Simulation summary

## unsupported 2-cation-layer HfO2 (100) slab cleaved from the cubic Fm-3m phase, no adsorbates, symmetry imposed
LDA on r²SCAN+rVV10 geometries results
remark: not checked against measurements
parent bulk phase energy with the monoclinic (P21/c) bulk set to zero: 166.0 meV per cation